DFT results

When Bi on Sn's site in rutile SnO2 (P42/mnm) (charge -1, atom: Sn with 6 O at 2.01 to 2.09 Å, 3.3 Å from the defect) is calculated with r2SCAN meta-GGA, the Bader charge of Sn (ground state) is 2.58 e and the change in the Bader charge of Sn (from the perfect crystal) is 0.00 e.